lithium zinc vanadate (Imma) by r2SCAN → formation energy per atom -2.31 eV per atom
ReBr2Cl2 (Fdd2), transition: Néel by r2SCAN+rVV10 fit to orders, mean field → T_N^MF (total-energy mapping) 133 K
Rh2Pt (C2/m) by PBEsol → volume per atom 14.0 Å3/atom
YU2S2 (R-3m) by r2SCAN → calculated band gap E_g 0.00 eV